DFT results

| crystal | space group | case | functional | remark | result | expt. |
|---|---|---|---|---|---|---|
| cubic silicon | #206 | -3% biaxial strain in the (001) plane | MN12-SX | - | calculated lowest direct band-gap energy E_dir 0.214 eV | unstrained Si (BC8, Ia-3): band gap = 0.03 eV (direct) |
| monoclinic Mg2CuN2 | #12 | - | SevenNet-l3i5 (machine-learned potential) | without LO-TO splitting | ω_max(Γ) 651 cm^-1 | - |
| tetragonal Ni2CuSn | #139 | - | LDA+SOC | - | mean density of states in a window of roughly ±0.2 eV centred on EF 0.568 states/eV per atom; average Fermi velocity 5.192 10⁵ m/s | - |
| hexagonal HfWSe2Te2 | #187 | - | r2SCAN+rVV10 | - | average volume per atom 25.0 Å³ per atom | - |
| triclinic Ga3P3Te4Se2 | #2 | - | PBEsol | without LO-TO splitting | ω_max(Γ) 223 cm^-1 | - |
| Pb4STe3 | C2/m | +1.5% uniaxial strain along [010] | r2SCAN | - | strain energy 1.152 meV per atom; σ (uniaxial, tension positive) 0.757 GPa | - |
| orthorhombic In2STe2 | #44 | - | HSE06 | - | calculated lowest direct band-gap energy E_dir 1.912 eV | - |
| triclinic Hf2SnS5Te | #1 | - | r2SCAN+D3(BJ) | without LO-TO splitting | ω_max(Γ) 323 cm^-1 | - |